Compound	Space group	Case	Functional	Remark	Result
amorphous SiBCN containing 8 atomic percent hydrogen (modeled as Si28B24N54C8H10)	-	one Kr atom, most stable site in a single supercell, center 2.92 Å from the nearest unperturbed host atom, shortest guest–host distance d(Kr–H) = 2.93 Å, static	r2SCAN+rVV10	the glass is a bond-switching model	Bader charge of Kr 0.00 e; largest displacement of an atom of the glass 1.49 Å; strain energy of the glass -0.03 eV
dissociation of adsorbed Ta(NH2)Cl2 to adsorbed TaCl2 and NH2 on N-terminated ε-TaN(10-11)	-	-	harmonic transition-state theory on optB88-vdW//rev-vdW-DF2	the same calculation in rev-vdW-DF2 missed its lab check on barriers	log10 of the forward rate constant in s⁻¹ (200 °C) 6.5; log10 of the forward rate constant in s⁻¹ (300 °C) 7.7; log10 of the forward rate constant in s⁻¹ (400 °C) 8.6; log10 of the backward rate constant in s⁻¹ (300 °C, per site at unit coverages) 4.6
gas-phase reaction HF + Si(NH2)3 → H + SiF(NH2)3	-	second reactant: a molecular model of a K centre, which is a threefold Si with an unpaired electron; surface modeled: silicon nitride	PW6B95-D3(BJ)//ωB97X-D3(BJ)	not checked against measurements	reaction enthalpy at 298 K -117.9 kJ/mol
gas-phase dissociative electron attachment e⁻ + Zr(NHMe)(OMe)3 → Zr(NHMe)(OMe)2 + OCH3⁻	-	-	r2SCAN-D4//ωB97X-D3(BJ)	not checked against measurements	thermochemical threshold energy at 0 K 3.20 eV
a-InGaZnO (In:Ga:Zn = 4:2:3)	-	In atom (bonded to 6 O; 3.52 Å from the defect) at interstitial H (charge -1; as a hydroxyl; nearest metals Zn at 2.4 Å, Ga at 2.5 Å, Zn at 3.0 Å, In at 3.2 Å and Ga at 3.3 Å)	r²SCAN	such values missed their lab check, which had only other elements; a learned potential made the glass; it may ionize in a larger cell; metals trap two of the electrons, and in HSE06 such forms are almost never as stable as charge +1; includes a lasting rearrangement of the glass	quadrupole coupling C_Q of ¹¹⁵In -340 MHz; field-gradient asymmetry η 0.66
bcc W(100) surface with randomly deposited O at a coverage of 8.1 atoms/nm² after annealing	-	sample-averaged (N = 2), 161 Å² surface area per cell	r2SCAN + Boltzmann transport	this method missed its lab check; the bare face reconstructs in this cell	diffuseness 1 - p of electron scattering (share of drift momentum lost, 0 if specular) 0.778; added resistivity times thickness per surface of a thick film 15.13 μΩ cm nm
an extra Al atom in amorphous TiSi2O6	-	charge +3, mean over cells	r²SCAN	not checked against measurements; a learned potential made the glass	barrier to migrate 10 Å from its lowest site 3.08 eV
H-loss channel forming TiHF⁻ in DEA to gaseous TiH2F	-	-	B2GP-PLYP-D3(BJ)//ωB97X-D3(BJ)	not checked against measurements; a ground state's spin is unsure	thermochemical threshold energy at 0 K 2.05 eV
first intermediate in the aqueous cleavage of the Si-O bond of Si(OSiH3)F2-OSiH3 (a cluster model of SiO2) by HF2⁻ with NH4⁺	-	3 further explicit waters, etchant at 1 mol/L, its parts already together, associative path; at this point: adduct	B3LYP-D4/C-PCM	-	Si-O distance (bond to the leaving group) 1.669 Å
α-Al2O3	R-3c	interstitial Mo	HSE	a lower state may be missing; less sure for a partly filled d or f shell; the host's gap may be too narrow; the guest may have taken a host atom's site; this method missed its lab check	transition level above valence band (+5/+4) 0.99 eV; transition level below conduction band (+5/+4) 7.12 eV; transition level above valence band (+4/+3) 2.27 eV; transition level below conduction band (+4/+3) 5.84 eV; transition level above valence band (+3/+2) 4.38 eV; transition level below conduction band (+3/+2) 3.73 eV
IGZO	P2/m	V_Ga–W_In center, Ga and Zn ordered in rows, charge +2, spin 1, on the In site with 6 O at a mean 2.19 Å, about C1 symmetry, nucleus: W with 7 O at 1.79 to 2.44 Å, part of the defect, 4.5 Å from the atom with the most spin	HSE	transition-metal guests' couplings missed their lab check; the PAW potential made test molecules' isotropic parts too large; the isotropic part lacks core polarization; in a test radical the isotropic part was over 25% off the all-electron value	principal ¹⁸³W hyperfine value (smallest in size) 0.03 MHz; principal ¹⁸³W hyperfine value (middle in size) 0.05 MHz; principal ¹⁸³W hyperfine value (largest in size) 0.13 MHz
Co native oxide surface model: wurtzite CoO(0001), 5.7 OH/nm², all bridging	-	bis(cyclopentadienyl)dimethylhafnium adsorbed, 1.40 nm² periodic slab model	r2SCAN+rVV10	-	shortest distance from the molecule's H to the surface's Co 2.51 Å; net Bader charge of the adsorbed molecule 0.00 e
Cl substituting for Co at the coincidence interface of Si-terminated CoSi2(111) with β-Si3N4(0001)	-	substitution at the most open Co site, coverage one solute per 0.49 nm², 4 and 1 surface cells matched, relative rotation 0°, Si3N4 strained -1.2% and -1.2%	r²SCAN	not checked against measurements; an idealized interface, with no sites tried inside the Si3N4; the solute relaxes over 1 Å off that site	segregation energy from a substitutional site in bulk CoSi2 (negative if bound) -1.38 eV
dried amorphous SiO2, with strained, exposed Si and 1.4 free OH per nm²	-	reaction MoO2Cl2 → MoO2Cl2* (in which the surface's O-Si bond parts) at a full inhibitor layer of (dimethylamino)trimethylsilane (bound by SiMe3(NMe2) → SiC3H9* + C2H6N*; 0.7 per nm²), 1.45 nm² cell	optB88-vdW//r2SCAN+rVV10	not checked against measurements; an unconfirmed saddle; one patch of a glass that a learned potential made; the slab has a lower form	transition-state energy (relative to the separated reactants) -0.12 eV; activation barrier (from the adsorbed state) 0.89 eV
neutral Sr atom interacting with a neutral Nb atom in vacuum	-	lowest electronic state found, interaction energy divided by the bare nuclear Coulomb repulsion	scalar-relativistic r2SCAN	not checked against measurements	screening function (2.2 Å apart) 4.52e-05; screening function (2.4 Å apart) -5.56e-05; screening function (2.6 Å apart) -0.000116
lone copper adatom on monolayer MoTe2	-	-	r2SCAN+rVV10	this method missed its lab check on metal adatoms	adsorption energy from the free atom (negative if bound) -1.753 eV
neutral Au atom interacting with a neutral Hg atom in vacuum	-	for the lowest-energy unrestricted determinant found	scalar-relativistic r2SCAN	-	expectation value of S² (0.45 Å apart) 1.75; expectation value of S² (0.5 Å apart) 0.75; expectation value of S² (0.6 Å apart) 0.76; expectation value of S² (0.7 Å apart) 0.76; expectation value of S² (0.8 Å apart) 0.76; expectation value of S² (0.9 Å apart) 0.75
β-Si3N4(0001) with 6.0 OH and 6.0 NH per nm²	-	etch step (*N)SiF3 + HCl(g) → *NH + SiClF3(g) (HCl breaking the last Si-N back bond; once the site has reacted with 2 HF), 1.50 nm² cell	r2SCAN+rVV10	the reference surface relaxed to a lower form; the surface is metastable, as it has a lower form	change in the cell's outward dipole (after the step, with any gaseous product gone, from the surface before the step) 0.25 e Å
aqueous conversion of [BiCl2(OH)(H2O)2] (distorted square pyramidal, singlet) to [BiCl2(OH)] (trigonal pyramidal, singlet)	-	water gained or lost referenced to the liquid	ωB97M-V/SMD//B3LYP-D4 with no outer waters	not checked against measurements	standard Gibbs energy change at 25 °C -3.6 kJ/mol
Rh(CH2CHCH2)(CO)2(g) + 4 O2(g) → Rh(s) + 5 CO2(g) + (5/2) H2(g)	-	-	RPBE//rev-vdW-DF2	this method missed its lab check, putting depositions too far uphill	electronic reaction energy -16.51 eV; reaction free energy with each gas at 1 bar (200 °C) -17.83 eV; reaction free energy with each gas at 1 bar (300 °C) -18.04 eV; reaction free energy with each gas at 1 bar (400 °C) -18.26 eV
one Nb atom on a free-standing pristine TiS2 monolayer with the octahedral 1T structure	-	-	r2SCAN+rVV10	not checked against measurements; a lower state that displaces an atom of the sheet isn't counted	barrier to pass through the sheet from its deepest site 1.75 eV
diamond cubic silicon	Fd-3m	point defect Ta_i, charge +1, spin 1, about C3v symmetry, nucleus: Si with 4 Si at 2.33 to 2.36 Å, 4.82 Å from the atom with the most spin, mean of 3 alike	r2SCAN on HSE06 geometries	the ground state is unsure; sensitive to the k-mesh	net spin on the atom (in its Voronoi cell) 0.025 electrons
bare ruthenium(0001)	-	(1,3-cyclohexadiene)(p-cymene)ruthenium adsorbed on a full inhibitor layer of butanethiol (bound by BuSH → C4H9S* + ½ H2; 5.7 per nm²), less one molecule per cell,, 1.57 nm² periodic slab model	transition-state theory on optB88-vdW//r2SCAN+rVV10	not checked against measurements; with estimated vibrations	Arrhenius activation energy of molecular desorption (250 °C) 0.96 eV; log10 of the rate constant of molecular desorption in s⁻¹ (150 °C) 7.4; log10 of the rate constant of molecular desorption in s⁻¹ (250 °C) 9.6; log10 of the rate constant of molecular desorption in s⁻¹ (350 °C) 11.1
isolated ruthenium adatom on the (111) surface of iridium subjected to 3% tensile biaxial strain	-	-	transition-state theory on PBEsol with r2SCAN+rVV10's prefactor	not checked against measurements; functionals disagree on its spin	rate per path of hopping in the easiest direction (25 °C) 24 s⁻¹; rate per path of hopping in the easiest direction (100 °C) 4200 s⁻¹; rate per path of hopping in the easiest direction (250 °C) 1.5e+06 s⁻¹; rate per path of hopping in the easiest direction (400 °C) 4e+07 s⁻¹
tetragonal ZrO2 (P42/nmc) with cation sites 3.12% occupied by Ge and O sites 1.56% vacant, uncompensated	-	relaxed lattice parameters and positions (zero stress), one Zr31GeO63 SQS, no configurational averaging	r2SCAN+rVV10	-	volume per cation site 33.53 Å³
gallium phosphide	F-43m	intrinsic-type stacking fault on the (111) plane, εzz = +3% (z ∥ plane normal), enthalpy at the corresponding fixed σzz	HSE06 on r2SCAN geometries	-	step in an electron's potential energy across the fault (going towards the cation face) 0.005 eV
CH3CH(CH2)CH3 overlayer on the Al-terminated (110) face of γ-TiAl	-	periodic surface cell of 1.37 square nanometres	rev-vdW-DF2	not checked against measurements	mean formation energy per adsorbate (0.7 per nm², against CH4(g) and H2(g)) 2.40 eV
m-zirconium dioxide	-	point defect Ga_Zr, charge state -1	r²SCAN	-	displacement of Ga from the lattice site 0.19 Å
amorphous Ga-Zn oxide (Ga:Zn = 1:1)	-	O atom (bonded to 2 Ga and 1 Zn at 1.88 to 1.96 Å), defect-free, quenched sample 1	r²SCAN	such values missed their lab check; a learned potential made the glass	quadrupole coupling C_Q of ¹⁷O 4.23 MHz; field-gradient asymmetry η 0.35
oxidative addition reaction MoCl4 + H2O → MoH(OH)Cl4 in the gas phase	-	-	ωB97X-D3(BJ)	-	activation entropy at 298 K and 1 bar (from separated reactants, triplet path) -141.3 J/(mol K); zero-point contribution to the activation enthalpy (from separated reactants, triplet path) -1.9 kJ/mol
neutral Ni atom interacting with a neutral Pd atom in vacuum	-	lowest electronic state obtained, classical binary collision, repulsive part of the potential only, energy in the centre-of-mass frame	scalar-relativistic LDA	not checked against measurements	momentum-transfer cross section (at 100 eV) 3.91 Å²; momentum-transfer cross section (at 300 eV) 2.50 Å²; momentum-transfer cross section (at 1000 eV) 1.40 Å²; momentum-transfer cross section (at 3000 eV) 0.767 Å²
otherwise H-covered 4H-SiC(0001)	-	reaction H2(g) + Cl* → H* + HCl(g) (exchange with a surface group; the two bonds swap partners) at a surface Si atom, a neighbouring Si bears H, 0.98 nm² cell	RPBE//r2SCAN+rVV10	not checked against measurements	activation barrier (from the adsorbed state) 2.59 eV; transition-state energy (relative to the separated reactants) 2.60 eV; reverse barrier (from the adsorbed products) 1.91 eV